Simulation summary

Q: What does r²SCAN give for Ba3PdRu2O9 (barium palladium ruthenium oxide) in P63/mmc, no. 194?
A: The maximum magnetic moment on an individual atom is 1.47 μB, the volume magnetization μ0M is 0.00 T and the min(E_non-FM) − EFM is -32 meV per magnetic atom.

Q: What does r²SCAN+rVV10 give for a (100)-oriented surface of MgIn2SnN4 (magnesium indium tin nitride) in Pmn21, no. 31?
A: The γ_surf is 1.8 J m⁻².